Calculated properties

r²SCAN predicts that LaY4Ag5 [P4/mmm] has an interband ε2 at 0.5 eV of 60, an interband ε2 at 0.75 eV of 47, an interband ε2 at 1 eV of 28, an interband ε2 at 1.25 eV of 12, an interband ε2 at 1.5 eV of 8.4 and an interband ε2 at 2 eV of 6.8.

r²SCAN gives Y4Pd3 [R-3m] an interband ε2 at 0.5 eV of 80, an interband ε2 at 0.75 eV of 61, an interband ε2 at 1 eV of 27, an interband ε2 at 1.25 eV of 17, an interband ε2 at 1.5 eV of 12 and an interband ε2 at 2 eV of 8.7.

r²SCAN+rVV10 predicts that Bi2RhMg2 [No. 141] has an interband ε2 at 0.5 eV of 89, an interband ε2 at 0.75 eV of 56, an interband ε2 at 1 eV of 33, an interband ε2 at 1.25 eV of 24, an interband ε2 at 1.5 eV of 20 and an interband ε2 at 2 eV of 20.

r²SCAN predicts that AlGaCu2Sr [No. 44] has an interband ε2 at 3 eV of 7.7 and an interband ε2 at 5 eV of 5.2.

r²SCAN gives Al2Pd4Ba3 [No. 12] an interband ε2 at 0.5 eV of 75, an interband ε2 at 0.75 eV of 43, an interband ε2 at 1 eV of 32, an interband ε2 at 1.25 eV of 23, an interband ε2 at 1.5 eV of 15 and an interband ε2 at 2 eV of 9.3.

r²SCAN predicts that Ca2Ga3Sn [Cm] has an interband ε2 at 0.5 eV of 59, an interband ε2 at 0.75 eV of 43, an interband ε2 at 1 eV of 32, an interband ε2 at 1.25 eV of 30, an interband ε2 at 1.5 eV of 25 and an interband ε2 at 2 eV of 19.

r²SCAN predicts that Ni2ZnSi [Fm-3m] has an interband ε2 at 3 eV of 12 and an interband ε2 at 5 eV of 9.1.

r²SCAN+rVV10 predicts that Pt2CuTe4 [No. 65] has an interband ε2 at 3 eV of 9.4 and an interband ε2 at 5 eV of 11.

r²SCAN predicts that AlCu4S4 [No. 121] has an interband ε2 at 0.5 eV of 8.7, an interband ε2 at 0.75 eV of 2.3, an interband ε2 at 1 eV of 1.1, an interband ε2 at 1.25 eV of 0.53, an interband ε2 at 1.5 eV of 0.31 and an interband ε2 at 2 eV of 0.21.

r²SCAN predicts that Zn2Au8Mg [No. 12] has an interband ε2 at 3 eV of 7.5 and an interband ε2 at 5 eV of 4.4.

r²SCAN gives Ga8Ni4Sc [No. 139] an interband ε2 at 0.5 eV of 57, an interband ε2 at 0.75 eV of 41, an interband ε2 at 1 eV of 40, an interband ε2 at 1.25 eV of 32, an interband ε2 at 1.5 eV of 26 and an interband ε2 at 2 eV of 18.

r²SCAN predicts that Zn3Pt4ScSr2 [No. 115] has an interband ε2 at 3 eV of 9.8 and an interband ε2 at 5 eV of 6.3.

r²SCAN predicts that AlVB4 [No. 191] has an interband ε2 at 3 eV of 12 and an interband ε2 at 5 eV of 7.5.

r²SCAN gives Ru5Nb4Zr [No. 123] an interband ε2 at 0.5 eV of 96, an interband ε2 at 0.75 eV of 49, an interband ε2 at 1 eV of 29, an interband ε2 at 1.25 eV of 22, an interband ε2 at 1.5 eV of 20 and an interband ε2 at 2 eV of 23.

r²SCAN gives AlGa2Pd [No. 63] an interband ε2 at 0.5 eV of 38, an interband ε2 at 0.75 eV of 44, an interband ε2 at 1 eV of 39, an interband ε2 at 1.25 eV of 36, an interband ε2 at 1.5 eV of 36 and an interband ε2 at 2 eV of 36.

r²SCAN predicts that Ni4CaSi2 [No. 140] has an interband ε2 at 0.5 eV of 56, an interband ε2 at 0.75 eV of 48, an interband ε2 at 1 eV of 31, an interband ε2 at 1.25 eV of 22, an interband ε2 at 1.5 eV of 19 and an interband ε2 at 2 eV of 9.8.

r²SCAN predicts that AuPtSb [No. 12] has an interband ε2 at 3 eV of 12 and an interband ε2 at 5 eV of 7.8.

r²SCAN predicts that CuRh6Fe [No. 123] has an interband ε2 at 0.5 eV of 138, an interband ε2 at 0.75 eV of 98, an interband ε2 at 1 eV of 89, an interband ε2 at 1.25 eV of 58, an interband ε2 at 1.5 eV of 48 and an interband ε2 at 2 eV of 31.

r²SCAN predicts that Ag2Ga2Bi [P4/mbm] has an interband ε2 at 3 eV of 9.4 and an interband ε2 at 5 eV of 3.2.

r²SCAN gives ZnPd12Y4 [No. 229] an interband ε2 at 3 eV of 16 and an interband ε2 at 5 eV of 7.3.

r²SCAN gives Fe2TiP2 [No. 164] an interband ε2 at 3 eV of 12 and an interband ε2 at 5 eV of 9.9.

r²SCAN gives Zn2AgFe [No. 166] an interband ε2 at 0.5 eV of 78, an interband ε2 at 0.75 eV of 76, an interband ε2 at 1 eV of 81, an interband ε2 at 1.25 eV of 47, an interband ε2 at 1.5 eV of 25 and an interband ε2 at 2 eV of 18.

r²SCAN gives Cu2Pt7La3 [No. 166] an interband ε2 at 3 eV of 15 and an interband ε2 at 5 eV of 7.2.

r²SCAN gives Au3PtY4 [No. 25] an interband ε2 at 0.5 eV of 70, an interband ε2 at 0.75 eV of 56, an interband ε2 at 1 eV of 39, an interband ε2 at 1.25 eV of 29, an interband ε2 at 1.5 eV of 19 and an interband ε2 at 2 eV of 11.

r²SCAN gives Ba2GeSi2 [No. 12] an interband ε2 at 3 eV of 14 and an interband ε2 at 5 eV of 7.4.

r²SCAN predicts that RuZr6N4 [No. 63] has an interband ε2 at 3 eV of 9.1 and an interband ε2 at 5 eV of 7.5.

r²SCAN predicts that Ca2Ir3Ge4 [Cmce] has an interband ε2 at 0.5 eV of 70, an interband ε2 at 0.75 eV of 47, an interband ε2 at 1 eV of 37, an interband ε2 at 1.25 eV of 28, an interband ε2 at 1.5 eV of 17 and an interband ε2 at 2 eV of 15.

r²SCAN gives Co2HoSi2 [No. 139] an interband ε2 at 3 eV of 12 and an interband ε2 at 5 eV of 7.1.

r²SCAN gives GdLaS2 [No. 166] an interband ε2 at 3 eV of 1.7 and an interband ε2 at 5 eV of 4.9.

r²SCAN predicts that Sc2PtGa8 [P4/mmm] has an interband ε2 at 0.5 eV of 53, an interband ε2 at 0.75 eV of 42, an interband ε2 at 1 eV of 33, an interband ε2 at 1.25 eV of 36, an interband ε2 at 1.5 eV of 30 and an interband ε2 at 2 eV of 27.

r²SCAN predicts that In3Au2Ca3 [No. 189] has an interband ε2 at 0.5 eV of 103, an interband ε2 at 0.75 eV of 49, an interband ε2 at 1 eV of 32, an interband ε2 at 1.25 eV of 19, an interband ε2 at 1.5 eV of 20 and an interband ε2 at 2 eV of 13.

r²SCAN predicts that Zn3Ag3Mg [No. 176] has an interband ε2 at 3 eV of 13 and an interband ε2 at 5 eV of 2.8.